Ru(EtCp)(dmpd) adsorbed on Ru(10-15) precovered with 11.8 H per nm², 1.69 nm² cell, dmpd: 2,4-dimethylpentadienyl by r2SCAN+rVV10//rev-vdW-DF2 (remark: the same calculation in rev-vdW-DF2 missed its lab check on clean surfaces) → energy of adsorption (negative = exothermic) -3.30 eV, shift in adsorption energy vs. the clean surface (positive if weaker) 1.40 eV
hexafluoroacetylacetone (enol) adsorbed on Co(0001), with a full layer of H in fcc hollows, non-dissociative adsorption, θ = 1.19 nm⁻² by vdW-DF2 (remark: not checked against measurements) → adsorption energy, defined as E(adsorbate/surface) − E(surface) − E(free adsorbate) -0.55 eV
WF$_6$ on fluorinated alpha-Al$_2$O$_3$(0001) with 15.3 bridge-bonded F per nm², non-dissociative adsorption, θ = 0.73 nm⁻² by r2SCAN+rVV10 (remark: not checked against measurements) → adsorption energy, defined as E(adsorbate/surface) − E(surface) − E(free adsorbate) -0.28 eV
AlCl3 adsorbed on Mo(111) by rev-vdW-DF2 (remark: this method missed its lab check) → energy of adsorption (negative = exothermic) -3.92 eV, formation energy w.r.t. Al(s) + HCl(g) + H$_2$(g) -6.93 eV
AlMe2Cl adsorbed on β-Si3N4(0001) with 6.0 Cl and 6.0 NH per nm², non-dissociative adsorption, θ = 0.67 nm⁻² by ωB97M-V//r2SCAN+rVV10 (remark: not checked against measurements; counts from the monomer, though the vapour can be largely dimers; at best metastable, as a reacted form is lower in r2SCAN+rVV10) → adsorption energy, defined as E(adsorbate/surface) − E(surface) − E(free adsorbate) -0.47 eV
TiI4/α-cristobalite SiO2(101), surface groups: 2.4 OSiMe3 nm⁻² + 2.4 OH nm⁻², not dissociated, surface concentration 0.61E14 cm-2 by ωB97M-V//r2SCAN+rVV10 (remark: not checked against measurements; distant slab atoms move, so it may depend on the cell's size; one of several forms of this termination) → adsorption energy, defined as E(adsorbate/surface) − E(surface) − E(free adsorbate) -0.67 eV
Zr(NMe2)4 adsorbed on bare Si(100), with buckled dimers (p(2×2)), non-dissociative adsorption, θ = 0.85 nm⁻² by RPBE-D3//r2SCAN+rVV10 (remark: the same calculation in r2SCAN+rVV10 missed its lab check) → adsorption energy, defined as E(adsorbate/surface) − E(surface) − E(free adsorbate) -3.57 eV
H$_2$S on bare h-La$_2$O$_3$(0001), non-dissociative adsorption, θ = 0.83 nm⁻² by rev-vdW-DF2//r2SCAN+rVV10 (remark: not checked against measurements; at best metastable, as a reacted form is lower in r2SCAN+rVV10) → adsorption energy, defined as E(adsorbate/surface) − E(surface) − E(free adsorbate) -0.37 eV
SiCl$_4$ adsorbate on a GaN(10$\bar{1}$0) slab whose top Ga each carry one F and whose top N each carry one H, non-dissociative adsorption, θ = 1.01 nm⁻² by rev-vdW-DF2//r2SCAN+rVV10 (remark: not checked against measurements; at best metastable, as a reacted form is lower in r2SCAN+rVV10) → adsorption energy, defined as E(adsorbate/surface) − E(surface) − E(free adsorbate) -0.39 eV
CF3COOH adsorbed on bare RuAl(110), coverage 1.00 per nm², intact by r2SCAN+rVV10 (remark: this method missed its lab check) → adsorption energy, defined as E(adsorbate/surface) − E(surface) − E(free adsorbate) -1.41 eV
RuCp2 adsorbed on fluorinated monoclinic HfO2(001), with 7.6 bridging F per nm², non-dissociative adsorption, θ = 0.95 nm⁻² by ωB97M-V//r2SCAN+rVV10 (remark: not checked against measurements; one of several forms of this termination; the surface is metastable, as it has a lower form) → adsorption energy, defined as E(adsorbate/surface) − E(surface) − E(free adsorbate) -0.81 eV
H$_2$O on fluorinated rutile TiO$_2$(110) (5.2 terminal F and 5.2 bridging F per nm²), non-dissociative adsorption, θ = 0.87 nm⁻² by RPBE-D3//r2SCAN+rVV10 (remark: not checked against measurements; depends on the slab's thickness; the surface is metastable, as it has a lower form) → adsorption energy, defined as E(adsorbate/surface) − E(surface) − E(free adsorbate) -0.23 eV
HCHO on Al-terminated γ-TiAl(110) by RPBE//rev-vdW-DF2 (remark: the same calculation in rev-vdW-DF2 missed its lab check) → energy of adsorption (negative = exothermic) -1.24 eV, E$_{form}$ (ref. CH$_4$(g), H$_2$O(g), H$_2$(g)) 1.13 eV
atomic I adsorbed on Mo/Si-terminated tetragonal MoSi2(110) by rev-vdW-DF2 (remark: this method missed its lab check) → energy of adsorption (negative = exothermic) -2.89 eV, ΔE$_{form}$ (ref. HI(g) and H$_2$(g)) -1.76 eV
SiH2(NHtBu)2 adsorbed on amorphous InGaZnO4 with 6.9 OH per nm², non-dissociative adsorption, θ = 0.43 nm⁻² by ωB97M-V//r2SCAN+rVV10 (remark: not checked against measurements; one small patch, and a learned potential made the glass; the surface is metastable, as it has a lower form; a bond of the surface opens) → adsorption energy, defined as E(adsorbate/surface) − E(surface) − E(free adsorbate) -1.69 eV
WCl$_5$ adsorbate on a clean NiAl(110) substrate, non-dissociative adsorption, θ = 1.08 nm⁻² by rev-vdW-DF2 (remark: the same calculation in r2SCAN+rVV10 missed its lab check) → adsorption energy, defined as E(adsorbate/surface) − E(surface) − E(free adsorbate) -2.56 eV
HCN on the Co/Si-terminated (100) surface of CoSi by optB88-vdW//rev-vdW-DF2 (remark: the same calculation in rev-vdW-DF2 missed its lab check) → energy of adsorption (negative = exothermic) -1.21 eV, E$_{form}$ (ref. CH$_4$(g), NH$_3$(g), H$_2$(g)) 1.89 eV
ZrCp(NMe2)3 adsorbed on hydroxylated wurtzite ZnO(10-10), with 3.0 terminal OH, 3.0 bridging OH and 3.0 H2O per nm², non-dissociative adsorption, θ = 0.75 nm⁻² by ωB97M-V//r2SCAN+rVV10 (remark: not checked against measurements; at best metastable, as a reacted form is lower in r2SCAN+rVV10) → adsorption energy, defined as E(adsorbate/surface) − E(surface) − E(free adsorbate) -1.04 eV
AlH$_2$Cl on the Al/Sc-terminated (111) surface of Al$_3$Sc by RPBE//rev-vdW-DF2 (remark: the same calculation in rev-vdW-DF2 missed its lab check; some starts fell apart, so it may be short-lived) → energy of adsorption (negative = exothermic) -1.22 eV, formation energy w.r.t. Al(s) + HCl(g) + H$_2$(g) -1.43 eV
Al(CH3CH(CH2)CH3)3 adsorbed on Al-terminated θ-CuAl2(001) precovered with 21.9 Cu per nm², 1.83 nm² cell by RPBE//rev-vdW-DF2 (remark: the same calculation in rev-vdW-DF2 missed its lab check on clean surfaces; the layer has a lower arrangement that the search missed; the layer is metastable) → energy of adsorption (negative = exothermic) -0.05 eV
HBr on the bare (001) surface of TiSi$_2$ in the C54 structure, non-dissociative adsorption, θ = 0.64 nm⁻² by r2SCAN+rVV10 (remark: not checked against measurements; the thin slab distorts; the surface is metastable, as it has a lower form; at best metastable, as a reacted form is lower in r2SCAN+rVV10) → adsorption energy, defined as E(adsorbate/surface) − E(surface) − E(free adsorbate) -0.59 eV
GaEt3 adsorbed on a free monolayer of MoS2, non-dissociative adsorption, θ = 0.72 nm⁻² by rev-vdW-DF2//r2SCAN+rVV10 (remark: not checked against measurements) → adsorption energy, defined as E(adsorbate/surface) − E(surface) − E(free adsorbate) -0.70 eV
EtCOOH adsorbed on bare Ge(100), with buckled dimers (p(2×2)), non-dissociative adsorption, θ = 0.78 nm⁻² by rev-vdW-DF2//r2SCAN+rVV10 (remark: the same calculation in r2SCAN+rVV10 missed its lab check) → adsorption energy, defined as E(adsorbate/surface) − E(surface) − E(free adsorbate) -0.81 eV
MgCp2 adsorbed on hydroxylated bixbyite Y2O3(111), with 3.1 bridging OH per nm², non-dissociative adsorption, θ = 0.52 nm⁻² by r2SCAN+rVV10 (remark: not checked against measurements; partly dissociated, with a bond stretched by over 18%) → adsorption energy, defined as E(adsorbate/surface) − E(surface) − E(free adsorbate) -1.84 eV
iPrOH adsorbed on 4H-SiC(0001), with one OH on each top Si atom, non-dissociative adsorption, θ = 1.02 nm⁻² by ωB97M-V//r2SCAN+rVV10 (remark: not checked against measurements; an idealized termination) → adsorption energy, defined as E(adsorbate/surface) − E(surface) − E(free adsorbate) -0.58 eV
Al(CH3)Cl2 adsorbed on W(110) by rev-vdW-DF2 (remark: this method missed its lab check; some starts fell apart, so it may be short-lived) → energy of adsorption (negative = exothermic) -2.38 eV, ΔE$_f$ [Al(s), CH$_4$(g), HCl(g), H$_2$(g) reference] -3.92 eV
atomic O adsorbed on bare CoSi2(111), ending in a Si-Co-Si trilayer, coverage of 0.91 nm⁻² by rev-vdW-DF2 (remark: not checked against measurements; a bond of the surface opens) → adsorption energy, defined as E(adsorbate/surface) − E(surface) − E(free adsorbate) -5.92 eV, adsorption energy E$_{ads}$, with ½ E(O$_2$) as the adsorbate reference -2.84 eV
CH$_3$CH$_2$CH$_2$CH$_3$ on the Ni/Si-terminated (111) surface of NiSi by optB88-vdW//rev-vdW-DF2 (remark: the same calculation in rev-vdW-DF2 missed its lab check) → energy of adsorption (negative = exothermic) -0.52 eV, ΔE$_{form}$ (ref. CH$_4$(g) and H$_2$(g)) 1.44 eV
AlCl3 on hydroxylated β-Ga2O3(010) with 5.8 μ1-OH and 5.8 bridging OH per nm², not dissociated, surface concentration 0.73E14 cm-2 by RPA+rSE@PBEsol//r2SCAN+rVV10 (remark: not checked against measurements; counts from the monomer, though the vapour can be largely dimers; at best metastable, as a reacted form is lower in r2SCAN+rVV10) → adsorption energy, defined as E(adsorbate/surface) − E(surface) − E(free adsorbate) -2.57 eV
N$_2$H$_4$ on the (211) surface of rhodium precovered with 9.4 NH species per nm², surface cell area 1.07 nm² by rev-vdW-DF2 (remark: this method missed its lab check on clean surfaces) → energy of adsorption (negative = exothermic) -0.72 eV, shift in adsorption energy vs. the clean surface (positive if weaker) 1.06 eV
acetic acid adsorbed on θ-TaN(0001), with a full layer of NH in the places of the next N, non-dissociative adsorption, θ = 1.12 nm⁻² by vdW-DF2 (remark: not checked against measurements; an idealized termination) → adsorption energy, defined as E(adsorbate/surface) − E(surface) − E(free adsorbate) -0.37 eV